First-principles data

Ag3HfBr7 in Cm; DFT-r2SCAN; hole effective mass mh* harmonically averaged over directions: 1.611 mₑ
SrIn4As2 in C2/m, monoclinic; PET-OMat-S (machine-learned potential) (remark: without LO-TO splitting); highest-frequency Γ mode without LO–TO splitting: 156 cm⁻¹
Ni3Pd3InSn in Pm, -1% biaxial strain in the (010) plane; DFT-r2SCAN; volume per atom: 14.3 A^3/atom
Sn2TiTe2Se4 in C2/m, monoclinic, -3% biaxial strain in the (001) plane; r2SCAN+rVV10; distance from tin to the furthest atom in its first coordination sphere: 2.881 angstrom; relative change in the (001) interplanar spacing: 5.205 %
CdPt5Pd2 in I4/mmm, tetragonal, +5.4% shear strain between [001] and [100]; r2SCAN+D3(BJ); calculated electronic band gap: 0.00 eV
TaWMo2S8 in Cm, monoclinic, -3.6% biaxial strain in the (100) plane, other dimensions held; DFT (LDA); density of states N(E) averaged over approximately EF ± 0.4 eV: 0.301 states/eV per atom
NiNO2F6 in Cmmm, orthorhombic, on the lattice of PtNO2F6; HSE06+D3(BJ); magnetic moment: 0.10 μB/atom
ordered AlAs0.75Sb0.25 in R3m, rhombohedral, -1% uniaxial strain along [0001]; DFT-HSE06; average strain perpendicular to the loading direction: 0.206 %
Mo4S6TeSe in Pm, monoclinic; B1WC; calculated smallest valence-to-conduction band gap at the same k-point: 1.722 eV
HfCo2P2 in P-3m1, trigonal; DFT-r2SCAN; heat of formation: -0.89 eV/atom
Rh2Ga2Sn in P-3m1, trigonal; rev-vdW-DF2; volume per atom: 17.3 A^3/atom
TiW4Se10 in P-3m1, trigonal; rev-vdW-DF2; heat of formation: -0.46 eV/atom
CaRuAs in P4/nmm, tetragonal, on the lattice of BaRuAs; PBEsol+DMFT; maximum PM-phase persistent d-shell moment: 0.089 Bohr magnetons; max. instantaneous d moment: 1.455 Bohr magnetons; quasiparticle mass renormalisation: 1.083
Fe9Al2Pt in P-3m1, trigonal; DFT-PBEsol; crystal density: 8.831 g/cm^3; mean nearest-neighbour (NN) spacing: 2.536 angstrom; lattice parameter a: 5.113 angstrom; c-axis length: 6.244 angstrom; ⟨dNN⟩ (Pt site, 12-fold coordination): 2.566 angstrom
GaSb in Cmcm, orthorhombic; rev-vdW-DF2; volume per atom: 24.7 A^3/atom
cinnabar (HgS) in P3_221, trigonal, +0.75% biaxial strain in the (11-20) plane; HSE06+D3 (remark: doubtful: two programs disagree under rev-vdW-DF2); lattice parameter a: 4.300 angstrom; vs experiment: unstrained HgS (α, cinnabar, P3121): a = 4.149, c = 9.495 Å